With rev-vdW-DF2, we obtain for Ti at one N site 4.3 Å deep in the TiN(100) slab (Ti relaxes off the site) (remark: run without spin, though it may be magnetic) a height h of Ti above the top atoms of the bare surface of -4.74 Å, a Ti offset from the lattice site of 1.05 Å, a shortest Ti–N distance of 2.11 Å, a r(Ti–Ti) to the nearest neighbouring Ti atom of 2.14 Å, a net charge on titanium (Bader partitioning) of 0.37 e and a maximum host-atom displacement of 0.49 Å.